At the DD-PBE0 on HSE06 geometries level, substitutional bismuth neighboring substitutional sulfur in Ge (at the measured lattice, charge 0, spin 1/2, about Cs symmetry, nucleus: Ge with 3 Ge at 2.44 to 2.47 Å and 1 S at 2.67 Å, with the most spin) (remark: this charge is never the stable one; sensitive to the k-mesh; the isotropic part lacks core polarization) shows an a_iso(⁷³Ge) of -194 MHz and a ⁷³Ge axial hyperfine parameter b (defined by A∥ = a + 2b) of -13.2 MHz.